## VPd2Au in P4/mmm, +1.5% uniaxial strain along [100]
PBEsol results
remark: without LO-TO splitting
highest-frequency Γ mode without LO–TO splitting: 273 1/cm

## TlSbTeO6 in No. 149
r2SCAN results
lowest optical phonon frequency at Γ (imaginary shown as negative): 46.26 1/cm